DFT results

DFT-r2SCAN gives orthorhombic Zr2Au3Ga (#69) a reflectance at a wavelength of 450 nm of 55 %, a reflectance at a wavelength of 550 nm of 60 %, a reflectance at a wavelength of 633 nm of 59 % and a reflectance at a wavelength of 650 nm of 59 %. DFT-r2SCAN predicts that orthorhombic WIr2 (#62) has a reflectance at a wavelength of 450 nm of 61 %, a reflectance at a wavelength of 550 nm of 59 %, a reflectance at a wavelength of 633 nm of 58 % and a reflectance at a wavelength of 650 nm of 58 %.